DD-PBE0 on HSE06 geometries gives N at an interstitial site complexed with Ti replacing Si in 4H-carborundum (4H polytype, charge +2, spin 1/2, on the quasi-cubic site of Si, about Cs symmetry, nucleus: Si with 4 C at 1.84 to 1.90 Å, 2.69 Å from the atom with the most spin, mean of 2 alike) a net spin within the atom's Voronoi cell of 0.060 electrons.

DD-PBE0 on HSE06 geometries predicts that Cu on Hf's site in HfSiO4 [I41/amd] (charge -1, spin 1, about C2v symmetry, nucleus: Hf with 8 O at 2.12 to 2.29 Å, 3.45 Å from the atom with the most spin, mean of 2 alike) has a net spin within the atom's Voronoi cell of 0.000 electrons.

PBEsol on HSE06 geometries gives Au on Si's site next to Sb on Si's site in diamond cubic Si [Fd-3m] (charge 0, spin 1, about C3v symmetry, nucleus: Si with 3 Si at 2.33 to 2.35 Å and 1 Sb at 2.53 Å, 4.17 Å from the atom with the most spin, mean of 3 alike) (remark: the ground state is unsure) a net spin within the atom's Voronoi cell of 0.017 electrons.

DD-PBE0 on HSE06 geometries predicts that Ir replacing Si in beta-trisilicon tetranitride [#176] (charge 0, spin 1/2, about Cs symmetry, nucleus: Si with 4 N at 1.71 to 1.76 Å, 2.97 Å from the atom with the most spin, mean of 2 alike) has a net spin within the atom's Voronoi cell of 0.005 electrons.

PBEsol on HSE06 geometries predicts that Sc replacing Zr complexed with C replacing O in monoclinic zirconium(IV) oxide [#14] (charge +1, spin 1, on the O site with 3 Zr at a mean 2.09 Å, about C1 symmetry, nucleus: Zr with 6 O at 2.04 to 2.33 Å and 1 C at 2.46 Å, 2.46 Å from the atom with the most spin) has a net spin within the atom's Voronoi cell of 0.098 electrons.

DD-PBE0 on HSE06 geometries gives an O vacancy complexed with F replacing O in A-lanthanum sesquioxide (charge -1, spin 1, on the O site with 6 La at a mean 2.73 Å and the O site with 4 La at a mean 2.39 Å, about Cs symmetry, nucleus: La with 5 O at 2.31 to 2.84 Å and 1 F at 2.95 Å, 3.81 Å from the atom with the most spin, mean of 2 alike) a net spin within the atom's Voronoi cell of 0.163 electrons.

DD-PBE0 on HSE06 geometries predicts that interstitial Co in zinc-blende GaAs [F-43m] (charge +1, spin 1, about Td symmetry, nucleus: Ga with 4 As at 2.45 to 2.47 Å, 4.71 Å from the atom with the most spin, mean of 12 alike) has a net spin within the atom's Voronoi cell of 0.006 electrons.

PBEsol on HSE06 geometries gives Tc replacing Hf in monoclinic hafnium(IV) oxide [#14] (charge -1, spin 1, about C1 symmetry, nucleus: Tc with 6 O at 2.00 to 2.23 Å, part of the defect and with the most spin) a net spin within the atom's Voronoi cell of 1.613 electrons.

DD-PBE0 on HSE06 geometries gives Ir on Al's site in wurtzite AlN [P63mc] (charge +1, spin 1/2, about C1 symmetry, nucleus: Al with 4 N at 1.87 to 1.88 Å, 3.25 Å from the atom with the most spin) a net spin within the atom's Voronoi cell of 0.016 electrons.

DD-PBE0 on HSE06 geometries predicts that an O vacancy complexed with F replacing O in cubic yttrium sesquioxide [#206] (charge 0, spin 1/2, about C1 symmetry, nucleus: Y with 4 O at 2.22 to 2.35 Å and 1 F at 2.58 Å, with the most spin) has a net spin within the atom's Voronoi cell of 0.299 electrons.

PBEsol on HSE06 geometries predicts that C on O's site next to Mg on Hf's site in HfZrO4 [Pc] (polar orthorhombic phase, Hf and Zr in alternate (001) planes, charge -1, spin 1/2, on the O site with 2 Hf and 1 Zr at a mean 2.11 Å, about C1 symmetry, nucleus: Hf with 6 O at 2.10 to 2.38 Å and 1 C at 2.21 Å, 2.21 Å from the atom with the most spin) has a net spin within the atom's Voronoi cell of 0.058 electrons.

HSE predicts that a vacancy of Ge next to interstitial F in diamond-cubic Ge [Fd-3m] (at the measured lattice, charge 0, spin 1/2, about Cs symmetry, nucleus: Ge with 4 Ge at 2.44 to 2.46 Å, 4.03 Å from the atom with the most spin, mean of 2 alike) (remark: sensitive to the k-mesh) has a net spin within the atom's Voronoi cell of 0.033 electrons, a PAW-sphere s spin population of the atom of 0.005 electrons, a PAW-sphere p spin population of the atom of 0.014 electrons and a d-projected spin magnetization within the atom's PAW sphere of 0.001 electrons.

r²SCAN on HSE06 geometries predicts that Si replacing Al complexed with N replacing O in theta-aluminum(III) oxide [#12] (charge +1, spin 1/2, on the Al site with 4 O at a mean 1.77 Å and the O site with 3 Al at a mean 1.79 Å, about C1 symmetry, nucleus: O with 1 Si at 1.64 Å and 2 Al at 1.97 to 1.98 Å, 2.69 Å from the atom with the most spin) has a net spin within the atom's Voronoi cell of 0.022 electrons.

HSE predicts that Te replacing P complexed with O replacing P in gallium monophosphide (charge +1, spin 1/2, about C1 symmetry, nucleus: Ga with 4 P at 2.36 Å, 3.87 Å from the atom with the most spin, the higher in isotropic coupling's size of 2 such) (remark: this charge is never the stable one) has a net spin within the atom's Voronoi cell of 0.022 electrons, a PAW-sphere s spin population of the atom of 0.007 electrons, a PAW-sphere p spin population of the atom of 0.009 electrons and a d-projected spin magnetization within the atom's PAW sphere of 0.004 electrons.

HSE predicts that Pd replacing Si in zinc-blende Si0.5Ge0.5 (an ordered alloy, charge +1, spin 1/2, about C3v symmetry, nucleus: Ge with 4 Si at 2.40 Å, 3.86 Å from the atom with the most spin, mean of 3 alike) (remark: sensitive to the k-mesh) has a net spin within the atom's Voronoi cell of 0.030 electrons, a PAW-sphere s spin population of the atom of 0.003 electrons, a PAW-sphere p spin population of the atom of 0.017 electrons and a d-projected spin magnetization within the atom's PAW sphere of 0.001 electrons.